Computed values

## CuMgCa(10$\bar{1}$0) slab (P$\bar{6}$2m, No. 189), 13.0 Å thin film
HSE06 hybrid DFT results
E$_{vac}$ − E$_F$: 2.89 eV

## Mn$_2$BaGe$_2$(1 0 0) slab (I4/mmm, No. 139), 4.0 Å thin film
GGA-PBEsol results
E$_{vac}$ − E$_F$: 3.23 eV

## Ti2Mo2N3 (I4/mmm), (100) surface, 6.3 Å film
GGA-PBEsol results
E$_{vac}$ − E$_F$: 3.47 eV

## GaBa$_2$Se(1 0 0) slab (Cmcm, No. 63), 9.4 Å thin film
vdW-DF-C09 results
E$_{vac}$ − E$_F$: 1.26 eV

## Ag$_4$Pd$_2$Ba(1 0 0) slab (I4/mmm, No. 139), 3.5 Å thin film
r2SCAN+SOC results
E$_{vac}$ − E$_F$: 4.57 eV

## Ni3Te2Se4 (C2/m), (010) surface, 7.3 Å film
SOGGA results
E$_{vac}$ − E$_F$: 4.97 eV

## GaCuZr(1 0 0) slab (Pnma, No. 62), 6.5 Å thin film
HISS results
E$_{vac}$ − E$_F$: 4.62 eV

## IrRuO$_4$(0 1 0) slab (Cmmm, No. 65), 9.5 Å thin film
r2SCAN meta-GGA results
E$_{vac}$ − E$_F$: 5.98 eV

## TaGe2 (P6222), (0001) surface, 9.0 Å film
GGA-PBEsol results
E$_{vac}$ − E$_F$: 4.41 eV

## MnP-type vanadium monosulfide(0 1 0) slab, 9.5 Å thin film
r2SCAN meta-GGA results
E$_{vac}$ − E$_F$: 4.24 eV

## LaRhNiSnAs (P4/nmm), (100) surface, 4.3 Å film
GGA-PBEsol results
E$_{vac}$ − E$_F$: 3.98 eV

## ZnAg$_6$Au$_5$(0 0 1) slab (Immm, No. 71), 18.1 Å thin film
HSE06 hybrid DFT results
remark: doubtful: the k-mesh, or the interpolation on it, may be too coarse
E$_{vac}$ − E$_F$: 4.45 eV